Computed values

compound & system & method & remark & result \\
\hline
bcc Mo(110)/Mo(110) interface with 7.1 × 10¹⁴ F atoms/cm² between the two sides & stacking from bottom to top, close-packed rows parallel & DFT-r2SCAN & this method missed its lab check; an idealized interface & minimum work of separation 2.44 J/m2 \\
Σ9 (221)[1-10] symmetric tilt grain boundary in CsCl-type RuAl & - & RPBE & not checked against measurements & ideal work of separation 3.46 J/m2 \\
(1 0 11)[010] symmetric tilt GB in C11b-structured WSi$_{2}$ & - & DFT-PBEsol & not checked against measurements & ideal work of separation 3.78 J/m2 \\
the Σ3 (112)[1-10] symmetric tilt grain boundary in diamond-cubic Ge & - & DFT-r2SCAN & not checked against measurements & ideal work of separation 2.02 J/m2 \\